crystal  space group  system  expt.  method  remark  surface energy per unit area [J m⁻²]
TaTiC2  P4/mmm  (110) surface, 6.6 Å film  -  AM05  doubtful: it includes the strain energy of another functional's geometry  1.81
hexagonal IrRu  P$\bar{6}$m2, No. 187  (11$\bar{2}$0) facet, slab thickness = 8.2 Å  -  MACE-MPA-0 (machine-learned potential)  -  3.12
tetragonal niobium phosphide (NbP)  I4$_1$md, No. 109  (100) facet, slab thickness = 10.0 Å  -  PET-OMat-S (machine-learned potential)  -  2.56
SrAs2O6  P-31m  (11-20) surface, 7.4 Å film  -  MACE-MPA-0 (machine-learned potential)  -  0.87
rhombohedral BaCaF$_4$  R$\bar{3}$m, No. 166  (11$\bar{2}$0) facet, slab thickness = 4.1 Å  -  revPBE  -  0.31
δ-Al$_3$Ni$_2$  -  (0001) facet, slab thickness = 19.6 Å  -  PW91  -  1.75
rock-salt InN  Fm-3m  (110) surface, 8.2 Å film  -  optB86b-vdW  doubtful: it includes the strain energy of another functional's geometry  1.79
trigonal Te  P3121  (0001) surface, 11.9 Å film  -  revPBE  doubtful: it includes the strain energy of another functional's geometry  0.25
NiCu  P-6m2  (11-20) surface, 7.4 Å film  -  GGA-PBE  doubtful: it includes the strain energy of another functional's geometry  1.93
orthorhombic BiLiSeTe  Pmn2$_1$, No. 31  (100) facet, slab thickness = 8.9 Å  -  GGA-PBEsol  -  0.28
Cd2ZnTe3  Cmc21  (110) surface, 4.4 Å film  -  RPBE  doubtful: it includes the strain energy of another functional's geometry  0.13
CrSi2  I4/mmm  (110) surface, 6.5 Å film  -  GGA-PBEsol  doubtful  2.29
β-silicon nitride  -  (0001) facet, slab thickness = 5.9 Å  Si3N4 (phase not stated): mean surface energy = 1.8 J/m² (powder, clean, not oxidised)  PET-OMat-S (machine-learned potential)  -  2.61
monoclinic tantalum pentoxide (Ta$_2$O$_5$)  C2/m, No. 12  (001) facet, slab thickness = 13.8 Å  -  GGA-PBEsol  -  0.99
CuO  P42/mmc  (101) surface, 10.1 Å film  -  LDA+U  doubtful: it includes the strain energy of another functional's geometry  1.18
rhombohedral LaNaOSe  R3m, No. 160  (11$\bar{2}$0) facet, slab thickness = 12.0 Å  -  GGA-PBE  -  0.36